formula	space group	case	method	remark	result
zinc-blende gallium(III) arsenide	-	interstitial Ti, in the most stable geometry along its diffusion pathway	PBEsol	the same calculation in r2SCAN missed its lab check	elastic dipole P at charge +1, Fermi level at the valence band maximum, with P<sub>ij</sub> = P δ<sub>ij</sub> (positive for expansion of the host) 5.1 eV
face-centered cubic platinum	-	substitutional Sb	RPBE	the same calculation in PBEsol missed its lab check	isotropic elastic dipole (positive for lattice expansion) 7.2 eV
fluorite-type nickel disilicide	-	substitutional N impurity at the Si site	r2SCAN	not checked against measurements	isotropic elastic dipole (positive for lattice expansion) -7.4 eV
rock-salt TiC	Fm-3m	Sb on Ti's site	RPBE	not checked against measurements	isotropic elastic dipole (positive for lattice expansion) 9.4 eV
cubic boron arsenide	F-43m	interstitial Li, in the most stable geometry along its diffusion pathway	PBEsol	not checked against measurements	elastic dipole P at charge +1, Fermi level at the valence band maximum, with P<sub>ij</sub> = P δ<sub>ij</sub> (positive for expansion of the host) 6.5 eV
3C-elemental silver	-	substitutional Si	r2SCAN	the same calculation in PBEsol missed its lab check	isotropic elastic dipole (positive for lattice expansion) -1.8 eV
W	Im-3m	Fe on W's site	RPBE	the same calculation in PBEsol missed its lab check	isotropic elastic dipole (positive for lattice expansion) -5.9 eV
aluminum (Al)	Fm-3m	substitutional Pd	r2SCAN	the same calculation in PBEsol missed its lab check	isotropic elastic dipole (positive for lattice expansion) -2.2 eV
diamond-cubic germanium	-	interstitial He, in the most stable geometry along its diffusion pathway	HSE06	the same calculation in r2SCAN missed its lab check	principal value of the isotropic elastic dipole tensor, P, for q = 0 (positive = expansive) 2.0 eV
C	Fd-3m	Mn on C's site, in its lowest form at each charge	DD-r2SCAN	-	elastic dipole P at charge +1, Fermi level at the valence band maximum, with P<sub>ij</sub> = P δ<sub>ij</sub> (positive for expansion of the host) 26.3 eV
zinc-blende SiGe	F-43m	Se on Si's site, an ordered alloy, in its lowest form at each charge	DD-r2SCAN	not checked against measurements	principal value of the isotropic elastic dipole tensor, P, for q = 0 (positive = expansive) 5.0 eV
BN	F-43m	vacancy of N, in its lowest form at each charge	HSE06	not checked against measurements	elastic dipole P at charge +1, Fermi level at the valence band maximum, with P<sub>ij</sub> = P δ<sub>ij</sub> (positive for expansion of the host) -2.1 eV
Mo	Im-3m	Pt on Mo's site	RPBE	the same calculation in PBEsol missed its lab check	isotropic elastic dipole (positive for lattice expansion) -0.1 eV
tantalum metal (Ta)	Im-3m	substitutional Fe	PBEsol	this method missed its lab check	isotropic elastic dipole (positive for lattice expansion) -10.1 eV
fcc Ir	Fm-3m	vacancy of Ir	RPBE	the same calculation in PBEsol missed its lab check	isotropic elastic dipole (positive for lattice expansion) -11.1 eV
diamond cubic silicon	-	interstitial Ru, most favourable atomic arrangement for each defect charge	r2SCAN	-	elastic dipole P at charge -1, Fermi level at the valence band maximum, with P<sub>ij</sub> = P δ<sub>ij</sub> (positive for expansion of the host) -0.4 eV
B2 ruthenium aluminide	-	substitutional Au impurity at the Ru site	RPBE	not checked against measurements	isotropic elastic dipole (positive for lattice expansion) 4.4 eV
zinc-blende silicon carbide	-	substitutional Nb impurity at the Si site, most favourable atomic arrangement for each defect charge	HSE06	not checked against measurements	elastic dipole P at charge +1, Fermi level at the valence band maximum, with P<sub>ij</sub> = P δ<sub>ij</sub> (positive for expansion of the host) 10.3 eV
face-centered cubic gold	-	substitutional Cu	r2SCAN	the same calculation in PBEsol missed its lab check	isotropic elastic dipole (positive for lattice expansion) -4.9 eV
B2 nickel monoaluminide	-	substitutional Ti impurity at the Ni site	r2SCAN	not checked against measurements	isotropic elastic dipole (positive for lattice expansion) 10.6 eV
zinc-blende GaP	F-43m	Si on Ga's site, in its lowest form at each charge	HSE06	not checked against measurements	elastic dipole P at charge +1, Fermi level at the valence band maximum, with P<sub>ij</sub> = P δ<sub>ij</sub> (positive for expansion of the host) -1.8 eV
fcc rhodium metal	-	substitutional Sc	RPBE	the same calculation in PBEsol missed its lab check	isotropic elastic dipole (positive for lattice expansion) 6.8 eV
body-centered cubic niobium metal	-	substitutional Si	r2SCAN	the same calculation in PBEsol missed its lab check	isotropic elastic dipole (positive for lattice expansion) -6.4 eV
rock-salt titanium mononitride	Fm-3m	substitutional Sn impurity at the Ti site	r2SCAN	not checked against measurements	isotropic elastic dipole (positive for lattice expansion) 12.5 eV